{"formula": "Ta2NbAl6", "sg": "C222", "xc": "PET-OMat-S (machine-learned potential)", "energy of formation [eV/atom]": -0.1}
{"formula": "ZrSeTe", "case": "sheet, biaxially strained in plane by +3%", "xc": "GGA-PBEsol", "remark": "doubtful", "work function [eV]": 4.9}
{"formula": "ordered Ga0.5Al0.5P0.5Sb0.5", "sg": "Pmm2", "case": "(010)-plane biaxial strain: -2%", "xc": "DFT-LDA", "volume [Å³/atom]": 23}
{"formula": "WV2S6", "case": "sheet", "xc": "DFT-LDA", "theoretical band gap [eV]": 0.0}
{"formula": "cinnabar (HgS)", "sg": "P3221", "case": "-3% biaxial strain in the (0001) plane, other dimensions held", "xc": "PBE+D3(BJ)", "mean distance to the nearest neighbour [Å]": 2.423, "shortest distance from Hg to its first shell of neighbours [Å]": 2.423, "longest distance from Hg to its first shell of neighbours [Å]": 2.423}
{"formula": "ordered W0.5Mo0.5S1.25Se0.75", "sg": "Cm", "case": "shear strain of +6.75% between the [001] and [010] directions", "xc": "GW (G0W0 from PBE)", "theoretical smallest direct gap [eV]": 1.659}
{"formula": "HfMo", "sg": "P-6m2", "xc": "PW91", "remark": "doubtful", "mean Fermi velocity [10⁵ m/s]": 2.848}
{"formula": "K2MgO2", "sg": "Immm", "xc": "GGA-PBE", "energy of formation [eV/atom]": -1.6}
{"formula": "Ge2ZrTiO6", "sg": "P4/mmm", "xc": "GGA-PBEsol", "mean electron mass [m_e]": 0.25}
{"formula": "ordered Si0.5Ge0.5", "sg": "R-3m", "xc": "GGA-PBE", "volume [Å³/atom]": 22}
{"formula": "Ti3In2MnO9", "sg": "C2/m", "xc": "PBE+U", "volume [Å³/atom]": 13}
{"formula": "MnCr2O4", "sg": "I4_1md", "case": "under biaxial strain of +3% in the (100) plane, other dimensions fixed", "xc": "GGA-PBEsol", "net moment [μB/atom]": 0.0, "lab value": "unstrained MnCr2O4 (phase not stated): saturation moment per atom = 0.171 μB (4.2 K, measured at 10 kOe)"}